DFT-PBEsol gives VFeB₈ (space group P2/m) a mean V-site bond distance (CN = 12) of 2.176 Å.
DFT-PBEsol gives CdS (space group P6₃mc) a calculated E_gap of 1.0 eV. Experiment gives CdS (sphalerite, F-43m) a band gap of 2.4 eV.
DFT-PBEsol gives Si3C2Ge (space group Cm) (-2.4% biaxial strain in the (001) plane, other dimensions held) an average nearest-neighbour interatomic distance of 1.948 Å, a d_min(C–first shell) of 1.854 Å and a longest C–X distance (X = first-shell neighbor) of 2.073 Å.
DFT-PBE gives SrCaFe₂O₆ (space group P4/mmm) an atomic volume of 11 Å3/atom.